First-principles data

Cl at a subsurface interstitial site of the Al/Ru-terminated RuAl(110) surface, 1.3 Cl atoms/nm², most stable site 2.15 to 4.3 Å deep | rev-vdW-DF2 (remark: metastable, as a structure with a displaced host atom lies lower) | perpendicular height of chlorine measured from the outermost atoms of the clean surface: -3.20 Å | nearest-neighbor Cl–Ru distance: 2.18 Å | nearest-neighbor Cl–Al distance: 2.19 Å | atoms-in-molecules (AIM) charge of chlorine: -0.99 e
interstitial Cl in the subsurface region of the Ni-terminated δ-Ni2Si (100) surface, axes b < a < c, 1.9 Cl atoms/nm², most stable site 2.15 to 4.3 Å deep | rev-vdW-DF2 (remark: a whole plane shifted sideways, so it may depend on the slab's size; metastable, as a structure with a displaced host atom lies over 1 eV lower) | perpendicular height of chlorine measured from the outermost atoms of the clean surface: -4.58 Å | nearest-neighbor Cl–Ni distance: 2.09 Å | nearest-neighbor Cl–Si distance: 2.17 Å | atoms-in-molecules (AIM) charge of chlorine: -0.73 e